* wurtzite AlN [P63mc], Be on Al's site next to Ge on Al's site, charge -1, spin 1/2, about Cs symmetry, nucleus: Al with 4 N at 1.89 to 1.90 Å, 5.19 Å from the atom with the most spin, mean of 2 alike: DD-PBE0 on HSE06 geometries (remark: this charge is never the stable one; rough, as it's sensitive to the k-mesh; the isotropic part lacks core polarization) ²⁷Al isotropic hyperfine coupling constant 20.4 MHz, b(²⁷Al) = (A∥ − A_iso)/2 0.50 MHz